Computed values

compound  space group  system  functional  remark  net spin moment of the cell [μB]  largest spin moment on one atom [μB]
Lu₂TaNbO₈  P2  neutral Lu vacancy defect (site 1 of 2), supercell size: 24 atoms  PBEsol  doubtful: the moment doesn't fit the electron count, so bands are partly filled on this k-mesh  1.817  0.434
CdCl₂  -  neutral Cd vacancy defect in a sheet, supercell size: 36 atoms  HSEsol  -  2  0.185